According to PBEsol (partly with r2SCAN force constants) + T-matrix and Boltzmann transport, Bi at the Ga position in GaN (charge +2, no free-carrier scattering, 1e20 defects/cm³, 300 K, relaxation-time approximation) (remark: the same calculation in r2SCAN missed its lab check on dopants that give free carriers; the defect's scattering is probably a little low; from a small supercell, whose images affect the defect strongly) has a frequency below which phonons contribute 50% of κ$_L$ of 2.0 THz and a MFP below which phonons contribute 50% of the lattice thermal conductivity of 330 nm.
At the HSE06 (partly with r2SCAN force constants) + T-matrix and Boltzmann transport level, Ni at the Al position in AlN (charge -1, 2 unpaired electrons, no free-carrier scattering, 1e20 defects/cm³, 300 K, relaxation-time approximation) (remark: the same calculation in r2SCAN missed its lab check on dopants that give free carriers; the defect's scattering is probably a little low; leaves out scattering by the defect's spin or reorientation; from a small supercell, whose images affect the defect strongly; the force constants are rough) shows a frequency below which phonons contribute 50% of κ$_L$ of 6.4 THz and a MFP below which phonons contribute 50% of the lattice thermal conductivity of 58 nm.
At the HSE06 (partly with r2SCAN force constants) + T-matrix and Boltzmann transport level, Ca on a lattice site in diamond (C) (neutral, 1e20 defects/cm³, 300 K, relaxation-time approximation) (remark: the same calculation in r2SCAN missed its lab check; rough, as its electronic state depends on the k-points) shows a frequency below which phonons contribute 50% of κ$_L$ of 4.3 THz and a MFP below which phonons contribute 50% of the lattice thermal conductivity of 2300 nm.
According to r2SCAN + T-matrix and Boltzmann transport, Pb on Ga's site in ZnInGaO4 [R3m] (ordered model, charge +1, no free-carrier scattering, 1e20 defects/cm³, 300 K, relaxation-time approximation) (remark: this method missed its lab check on dopants that give free carriers; the defect's scattering is probably a little low; the real, disordered material conducts heat much less well) has a frequency below which phonons contribute 50% of κ$_L$ of 1.3 THz and a MFP below which phonons contribute 50% of the lattice thermal conductivity of 200 nm.
According to r2SCAN + T-matrix and Boltzmann transport, the Mg interstitial in tetragonal rutile SnO$_2$ (charge +2, no free-carrier scattering, 1e20 defects/cm³, 300 K, relaxation-time approximation) (remark: this method missed its lab check on dopants that give free carriers; the defect's scattering is probably a little low) has a frequency below which phonons contribute 50% of κ$_L$ of 2.4 THz and a MFP below which phonons contribute 50% of the lattice thermal conductivity of 95 nm.
According to PBEsol (partly with r2SCAN force constants) + T-matrix and Boltzmann transport, Ta on a lattice site in Ge (charge +1, Ta relaxed off the site, like an interstitial beside a vacancy, no free-carrier scattering, 1e20 defects/cm³, 300 K, relaxation-time approximation) (remark: the same calculation in r2SCAN missed its lab check on dopants that give free carriers; from a small supercell, whose images affect the defect strongly; the host's gap nearly or wholly closes in this functional; the force constants are rough; sensitive to a small gap between the defect's levels) has a frequency below which phonons contribute 50% of κ$_L$ of 0.60 THz and a MFP below which phonons contribute 50% of the lattice thermal conductivity of 1300 nm.
At the PBEsol (partly with r2SCAN force constants) + T-matrix and Boltzmann transport level, the Zn interstitial in alpha-Ga$_2$O$_3$ (charge +2, no free-carrier scattering, 1e20 defects/cm³, 300 K, relaxation-time approximation) (remark: the same calculation in r2SCAN missed its lab check on dopants that give free carriers; the defect's scattering is probably a little low) shows a frequency below which phonons contribute 50% of κ$_L$ of 2.2 THz and a MFP below which phonons contribute 50% of the lattice thermal conductivity of 58 nm.
According to r2SCAN + T-matrix and Boltzmann transport, interstitial Mo in zinc-blende BP [F-43m] (neutral, 1e20 defects/cm³, 300 K, relaxation-time approximation) (remark: this method missed its lab check; may not be converged in the phonon mesh; rough, as an atom is too loosely held to be harmonic) has a frequency below which phonons contribute 50% of κ$_L$ of 6.4 THz and a MFP below which phonons contribute 50% of the lattice thermal conductivity of 37 nm.
According to HSE06 (partly with r2SCAN force constants) + T-matrix and Boltzmann transport, the As interstitial in 4H-SiC (4H polytype, neutral, 1 unpaired electron, 1e20 defects/cm³, 300 K, relaxation-time approximation) (remark: the same calculation in r2SCAN missed its lab check; leaves out scattering by the defect's spin or reorientation; from a small supercell, whose images affect the defect strongly) has a frequency below which phonons contribute 50% of κ$_L$ of 2.2 THz and a MFP below which phonons contribute 50% of the lattice thermal conductivity of 1800 nm.
According to PBEsol (partly with r2SCAN force constants) + T-matrix and Boltzmann transport, Se at the O position in monoclinic HfO$_2$ (threefold O site, neutral, Se relaxed off the site, 1e20 defects/cm³, 300 K, relaxation-time approximation) (remark: the same calculation in r2SCAN missed its lab check; the host's anharmonic force constants fit less well than usual) has a frequency below which phonons contribute 50% of κ$_L$ of 2.0 THz and a MFP below which phonons contribute 50% of the lattice thermal conductivity of 40 nm.
According to PBEsol (partly with r2SCAN force constants) + T-matrix and Boltzmann transport, H on N's site in β-Si3N4 [P63/m] (2c (on the threefold axis) N site, charge -2, H relaxed off the site, like an interstitial beside a vacancy, no free-carrier scattering, 1e20 defects/cm³, 300 K, relaxation-time approximation) (remark: the same calculation in r2SCAN missed its lab check on dopants that give free carriers; the defect's scattering is probably a little low; this method makes the pure crystal's conductivity far too high; rough, as an atom is too loosely held to be harmonic) has a frequency below which phonons contribute 50% of κ$_L$ of 3.3 THz and a MFP below which phonons contribute 50% of the lattice thermal conductivity of 250 nm.
At the HSE06 (partly with r2SCAN force constants) + T-matrix and Boltzmann transport level, the C interstitial in bixbyite In$_2$O$_3$ [Ia$\bar{3}$] (charge +4, no free-carrier scattering, 1e20 defects/cm³, 300 K, relaxation-time approximation) (remark: the same calculation in r2SCAN missed its lab check on dopants that give free carriers; the defect's scattering is probably a little low) shows a frequency below which phonons contribute 50% of κ$_L$ of 1.2 THz and a MFP below which phonons contribute 50% of the lattice thermal conductivity of 160 nm.
At the PBEsol (partly with r2SCAN force constants) + T-matrix and Boltzmann transport level, C at the Zn position in ZnSe (neutral, 1e20 defects/cm³, 300 K, relaxation-time approximation) (remark: the same calculation in r2SCAN missed its lab check; from a small supercell, whose images affect the defect strongly) shows a frequency below which phonons contribute 50% of κ$_L$ of 1.1 THz and a MFP below which phonons contribute 50% of the lattice thermal conductivity of 76 nm.
At the HSE06 (partly with r2SCAN force constants) + T-matrix and Boltzmann transport level, Nb at the Ga position in GaAs (charge +1, 1 unpaired electron, no free-carrier scattering, 1e20 defects/cm³, 300 K, relaxation-time approximation) (remark: the same calculation in r2SCAN missed its lab check on dopants that give free carriers; the defect's scattering is probably a little low; leaves out scattering by the defect's spin or reorientation; from a small supercell, whose images affect the defect strongly) shows a frequency below which phonons contribute 50% of κ$_L$ of 1.5 THz and a MFP below which phonons contribute 50% of the lattice thermal conductivity of 180 nm.
At the PBEsol (partly with r2SCAN force constants) + T-matrix and Boltzmann transport level, the F interstitial in corundum (Al$_2$O$_3$) (charge +1, no free-carrier scattering, 1e20 defects/cm³, 300 K, relaxation-time approximation) (remark: the same calculation in r2SCAN missed its lab check on dopants that give free carriers; the defect's scattering is probably a little low; may not be converged in the phonon mesh) shows a frequency below which phonons contribute 50% of κ$_L$ of 4.4 THz and a MFP below which phonons contribute 50% of the lattice thermal conductivity of 42 nm.
According to PBEsol (partly with r2SCAN force constants) + T-matrix and Boltzmann transport, K at the Zn position in ZnO (charge -1, no free-carrier scattering, 1e20 defects/cm³, 300 K, relaxation-time approximation) (remark: the same calculation in r2SCAN missed its lab check on dopants that give free carriers; the defect's scattering is probably a little low) has a frequency below which phonons contribute 50% of κ$_L$ of 2.1 THz and a MFP below which phonons contribute 50% of the lattice thermal conductivity of 75 nm.